DFT results

1. Ru(acac)3* on Ru(0001) with 12.6 Si* per nm², 1.59 nm² cell, acac: acetylacetonate: optB88-vdW//rev-vdW-DF2 (remark: the same calculation in rev-vdW-DF2 missed its lab check on clean surfaces; the surface itself rearranges; an adsorbed state may be short-lived; the layer has a lower arrangement that the search missed; the search may have missed a lower arrangement of the layer; it binds differently on the clean surface) change in E_ads with respect to the pristine surface (positive = less strongly bound) 1.95 eV
2. HCOOH adsorbed on Mo(110) precovered with 8.9 Cl per nm², 1.12 nm² cell: rev-vdW-DF2 (remark: this method missed its lab check on clean surfaces; it binds differently on the clean surface) change in E_ads with respect to the pristine surface (positive = less strongly bound) 1.45 eV